Simulation summary

[r²SCAN] Tc3N (space group P-6m2): theoretical density = 10.72 g cm⁻³, energy relative to competing phases = -42 meV/atom, cohesion energy = 6.09 eV/atom, DOS at the Fermi level = 0.50 per eV per atom
[r²SCAN] NaYMgF6 (space group P3): theoretical density = 4.13 g cm⁻³, energy relative to competing phases = 65 meV/atom, cohesion energy = 5.24 eV/atom
[r²SCAN] MnFe2Co (space group F-43m): theoretical density = 7.81 g cm⁻³, energy relative to competing phases = 159 meV/atom, cohesion energy = 4.32 eV/atom, DOS at the Fermi level = 0.94 per eV per atom
[r²SCAN] LiBiS2 (space group Pnma): theoretical density = 4.90 g cm⁻³, energy relative to competing phases = 12 meV/atom, cohesion energy = 3.28 eV/atom
[r²SCAN+rVV10] α-bismuth tetratitanate: theoretical density = 6.32 g cm⁻³, energy relative to competing phases = -1 meV/atom, cohesion energy = 6.11 eV/atom; vs experimental value: density = 6.1 g/cm³ (single crystal, pycnometric)
[r²SCAN+rVV10] CsLiBe2I3Cl3 (space group P1): theoretical density = 3.55 g cm⁻³, energy relative to competing phases = 33 meV/atom, cohesion energy = 3.33 eV/atom
[r²SCAN] RuBe2 (space group P-62m): theoretical density = 6.27 g cm⁻³, energy relative to competing phases = 449 meV/atom, cohesion energy = 4.61 eV/atom, DOS at the Fermi level = 0.46 per eV per atom
[r²SCAN+rVV10] MgAl3NOF12 (space group P1): theoretical density = 2.95 g cm⁻³, energy relative to competing phases = -7 meV/atom, cohesion energy = 5.08 eV/atom
[r²SCAN+U] BaLu2MnO5 (space group Pnma): theoretical density = 8.44 g cm⁻³, energy relative to competing phases = 23 meV/atom
[PBEsol] ZrNb2Be2Ge2 (space group Immm): theoretical density = 7.19 g cm⁻³, energy relative to competing phases = 20 meV/atom, DOS at the Fermi level = 0.25 per eV per atom
[r²SCAN+rVV10] InAl3As4 (space group I-42m): theoretical density = 4.30 g cm⁻³, energy relative to competing phases = 3 meV/atom, cohesion energy = 3.81 eV/atom
[r²SCAN] SrCaN (space group R3m): theoretical density = 2.94 g cm⁻³, energy relative to competing phases = 20 meV/atom, cohesion energy = 3.66 eV/atom, DOS at the Fermi level = 0.27 per eV per atom
[r²SCAN] PrNi2 (space group Fd-3m): theoretical density = 8.81 g cm⁻³, energy relative to competing phases = 32 meV/atom, DOS at the Fermi level = 0.43 per eV per atom
[r²SCAN] NaCuB3Se (space group I4/mmm): theoretical density = 4.11 g cm⁻³, energy relative to competing phases = 100 meV/atom, cohesion energy = 4.63 eV/atom
[r²SCAN] epsilon-titanium monoxide: theoretical density = 5.17 g cm⁻³, energy relative to competing phases = -70 meV/atom, cohesion energy = 6.57 eV/atom, DOS at the Fermi level = 0.09 per eV per atom; vs experimental value: TiO (cubic, Fm-3m): density = 4.95 g/cm³ (298 K), cohesive energy = 6.4335 eV per atom (0 K)
[r²SCAN] YCuF4 (space group P4/nbm): theoretical density = 4.84 g cm⁻³, energy relative to competing phases = 163 meV/atom, cohesion energy = 5.21 eV/atom